orthorhombic Pca2₁ ZrO2, clamped to the polar phase's (011) plane at +2% biaxial strain, in its own lowest orientation / r²SCAN+rVV10 (remark: not checked against measurements) / shortest edge of the pseudocubic cell: 5.066 Å / middle edge of the pseudocubic cell: 5.102 Å / longest edge of the pseudocubic cell: 5.376 Å
Ba-doped tetragonal (P42/nmc) Hf0.5Zr0.5O2 with Ba on 6.25% of cation sites and compensating vacancies on 3.12% of O sites, clamped to the polar phase's (001) plane at 0% biaxial strain, in its own lowest orientation, one quasi-random Hf15Zr15Ba2O62 cell / DFT (LDA) (remark: not checked against measurements; the tetragonal cell is distorted, and is tetragonal only on average) / shortest edge of the pseudocubic cell: 4.992 Å / middle edge of the pseudocubic cell: 5.071 Å / longest edge of the pseudocubic cell: 5.240 Å
antipolar orthorhombic (Pbca) Hf0.5Zr0.5O2 with Al on 9.38% of the cation sites and V on 9.38% of the cation sites, stress-free, one quasi-random Hf13Zr13Al3V3O64 cell / DFT (LDA) (remark: not checked against measurements) / shortest edge of the pseudocubic cell: 4.915 Å / middle edge of the pseudocubic cell: 4.993 Å / longest edge of the pseudocubic cell: 5.136 Å
antipolar Pbca polymorph of Hf0.5Zr0.5O2 containing 3.12% lanthanum in its cation sublattice and 1.56% hydrogen in its anion sublattice, stress-free, one quasi-random Zr16Hf15LaO63H cell / DFT-PBEsol (remark: not checked against measurements) / shortest edge of the pseudocubic cell: 5.025 Å / middle edge of the pseudocubic cell: 5.077 Å / longest edge of the pseudocubic cell: 5.242 Å
barium and molybdenum co-doped HfO2, monoclinic P21/c polymorph, 3.12% and 3.12% of cation sites respectively, stress-free, one quasi-random Hf30BaMoO64 cell / DFT (LDA) (remark: not checked against measurements) / shortest edge of the pseudocubic cell: 5.066 Å / middle edge of the pseudocubic cell: 5.164 Å / longest edge of the pseudocubic cell: 5.201 Å
polar orthorhombic (Pca21) Hf0.5Zr0.5O2 with Sr on 6.25% of the cation sites and compensating vacancies on 3.12% of the O sites, clamped to the polar phase's (001) plane at 0% biaxial strain, in its own lowest orientation, one quasi-random Hf15Zr15Sr2O62 cell / r²SCAN+rVV10 (remark: not checked against measurements) / shortest edge of the pseudocubic cell: 5.046 Å / middle edge of the pseudocubic cell: 5.113 Å / longest edge of the pseudocubic cell: 5.275 Å
aluminum- and hydrogen-doped Hf0.5Zr0.5O2 in the nonpolar Pbcn o-phase (6.25% of cation sites and 3.12% of anion sites, respectively), stress-free, one quasi-random Hf15Zr15Al2O62H2 cell / DFT-PBEsol (remark: not checked against measurements) / shortest edge of the pseudocubic cell: 4.933 Å / middle edge of the pseudocubic cell: 5.162 Å / longest edge of the pseudocubic cell: 5.643 Å
Ge/Ce-codoped ZrO2 in the antipolar Pbca phase, 3.12 cation% Ge and 3.12 cation% Ce, stress-free, one quasi-random Zr30GeCeO64 cell / DFT-r2SCAN (remark: not checked against measurements) / shortest edge of the pseudocubic cell: 5.054 Å / middle edge of the pseudocubic cell: 5.103 Å / longest edge of the pseudocubic cell: 5.264 Å